| compound | symmetry | functional | theoretical Eg^dir [eV] |
|---|---|---|---|
| ordered Hf0.75Zr0.25O2 | I-42m, #121 | GW (G0W0 from PBE) | 6.013 |